Calculated properties

Q: What does HSE give for the thallium lutetium fluoride TlLuF₄ in #62?
A: The enthalpy of formation is -3.4 eV atom⁻¹.